Computed values

According to GGA-PBEsol, KIrSe$_{2}$ in R$\bar{3}$m has a lowest zone-center optical phonon frequency (negative if imaginary) of 101.0 cm⁻¹. According to r²SCAN, La$_{4}$Cd$_{3}$Ga in R$\bar{3}$m (keeping the La$_{4}$Zn$_{3}$Ga lattice) has a lowest zone-center optical phonon frequency (negative if imaginary) of 50.92 cm⁻¹. At the HSE level, Cs2AuAs in Cmcm shows a lowest zone-center optical phonon frequency (negative if imaginary) of 27.68 cm⁻¹. At the PET-MAD-S 1.6 (machine-learned potential) level, Al2LaPtGa in I4mm shows a lowest zone-center optical phonon frequency (negative if imaginary) of 77.05 cm⁻¹. According to r²SCAN, Sr3Ti2PbO9 in P-3m1 has a lowest zone-center optical phonon frequency (negative if imaginary) of -87.43 cm⁻¹, an average ε$_{∞}$ of 5.158, a direction-averaged n(0) of 2.271 and an extraordinary minus ordinary refractive index of -0.008. At the HSE06+D3 level, oxygen in Cmcm (external pressure of 1.5 GPa) shows a lowest zone-center optical phonon frequency (negative if imaginary) of 85.93 cm⁻¹. At the HSE level, Nb$_{2}$Cr$_{3}$Mo in R$\bar{3}$m (-0.5% isotropic strain within the (0001) plane) shows a lowest zone-center optical phonon frequency (negative if imaginary) of 163.3 cm⁻¹. According to GGA-PBEsol, Ag3Hg2In3Te8 in P-4 has a lowest zone-center optical phonon frequency (negative if imaginary) of 21.41 cm⁻¹. At the SevenNet-l3i5 (machine-learned potential) level, ZrTiPd in P4/mmm shows a lowest zone-center optical phonon frequency (negative if imaginary) of 74.50 cm⁻¹. At the r²SCAN level, ordered HgS$_{0.8}$Se$_{0.2}$ in Imm2 shows a lowest zone-center optical phonon frequency (negative if imaginary) of 16.61 cm⁻¹. At the r²SCAN level, SrCo$_{2}$B$_{2}$N in I4/mmm (external pressure of 5 GPa) shows a lowest zone-center optical phonon frequency (negative if imaginary) of 166.2 cm⁻¹. According to r²SCAN, Zr$_{3}$GeO$_{8}$ in I$\bar{4}$2m (+2% isotropic strain within the (110) plane) has a lowest zone-center optical phonon frequency (negative if imaginary) of 109.2 cm⁻¹, an average ε$_{∞}$ of 4.783 and a direction-averaged n(0) of 2.187. At the r²SCAN level, Hg5SeTe4 in I-4m2 shows a lowest zone-center optical phonon frequency (negative if imaginary) of 13.80 cm⁻¹. According to r²SCAN, Ag$_{2}$ZnSiO$_{4}$ in Pc (+1.5% isotropic strain within the (001) plane) has a lowest zone-center optical phonon frequency (negative if imaginary) of 41.35 cm⁻¹. At the GGA-PBEsol level, ordered Mo$_{0.75}$W$_{0.25}$O$_{3}$ in P1 (-1.5% isotropic strain within the (001) plane) shows a lowest zone-center optical phonon frequency (negative if imaginary) of 56.72 cm⁻¹, an average ε$_{∞}$ of 6.190 and a direction-averaged n(0) of 2.488. According to optPBE-vdW, Ca$_{2}$AuCu in P4/mmm has a lowest zone-center optical phonon frequency (negative if imaginary) of 45.54 cm⁻¹. According to r²SCAN, Na3Ag2AuF6 in C2/m (-1.6% biaxial strain in the (001) plane) has a lowest zone-center optical phonon frequency (negative if imaginary) of 52.59 cm⁻¹, an average ε$_{∞}$ of 3.297 and a direction-averaged n(0) of 1.816. According to GGA-PBEsol, LiMgSeI in R3m has a lowest zone-center optical phonon frequency (negative if imaginary) of 37.50 cm⁻¹, an average ε$_{∞}$ of 4.060, a lattice thermal conductivity at 300 K, averaged over x, y and z of 4.398 W m⁻¹ K⁻¹, a lattice thermal conductivity perpendicular to the c axis at 300 K of 5.172 W m⁻¹ K⁻¹, a c-axis κ$_{lat}$ at 300 K of 2.848 W m⁻¹ K⁻¹ and an average lattice thermal conductivity of the isotopically pure crystal at 300 K of 4.477 W m⁻¹ K⁻¹. According to GGA-PBEsol, ordered Cs$_{0.5}$K$_{0.5}$MgSb$_{0.25}$As$_{0.75}$ in I4mm (-0.75% isotropic strain within the (001) plane) has a lowest zone-center optical phonon frequency (negative if imaginary) of 51.33 cm⁻¹. At the GGA-PBEsol level, MnFe$_{2}$ in Cmcm (-1.2% isotropic strain within the (100) plane) shows a lowest zone-center optical phonon frequency (negative if imaginary) of 175.5 cm⁻¹. According to GAM, LaZn$_{3}$Al in I4mm has a lowest zone-center optical phonon frequency (negative if imaginary) of 91.96 cm⁻¹. According to HSE, SrMgZn$_{2}$ in R$\bar{3}$m has a lowest zone-center optical phonon frequency (negative if imaginary) of 73.48 cm⁻¹. At the r²SCAN level, RbBaHgAs in F$\bar{4}$3m shows a lowest zone-center optical phonon frequency (negative if imaginary) of 50.75 cm⁻¹. According to r²SCAN+D3(BJ), CsRb$_{2}$TaTe$_{4}$ in I$\bar{4}$2m has a lowest zone-center optical phonon frequency (negative if imaginary) of 34.20 cm⁻¹, an average ε$_{∞}$ of 4.536 and a direction-averaged n(0) of 2.130. According to MACE-MPA-0 (machine-learned potential), BaLaNO in R3m (+1.5% isotropic strain within the (10$\bar{1}$0) plane) has a lowest zone-center optical phonon frequency (negative if imaginary) of 31.78 cm⁻¹. At the PET-OMat-S (machine-learned potential) level, ScZr2N3 in P-3m1 shows a lowest zone-center optical phonon frequency (negative if imaginary) of 140.3 cm⁻¹. At the r²SCAN level, BaGaSiF in P4/nmm shows a lowest zone-center optical phonon frequency (negative if imaginary) of 54.93 cm⁻¹. At the MACE-MPA-0 (machine-learned potential) level, TaOsRh2 in P4/mmm shows a lowest zone-center optical phonon frequency (negative if imaginary) of 104.4 cm⁻¹. At the r²SCAN+D3(BJ)-ATM level, ilmenite-type ZnTiO3 in R-3 shows a lowest zone-center optical phonon frequency (negative if imaginary) of 140.8 cm⁻¹, an average ε$_{∞}$ of 5.322, a direction-averaged n(0) of 2.307 and an extraordinary minus ordinary refractive index of -0.226. According to GGA-PBEsol, VPSe in Immm has a lowest zone-center optical phonon frequency (negative if imaginary) of 148.4 cm⁻¹. At the r²SCAN level, Sr2NiAuP2 in P-6m2 shows a lowest zone-center optical phonon frequency (negative if imaginary) of 71.68 cm⁻¹. According to HSE, Li$_{3}$Te$_{2}$ in P4mm has a lowest zone-center optical phonon frequency (negative if imaginary) of 60.45 cm⁻¹.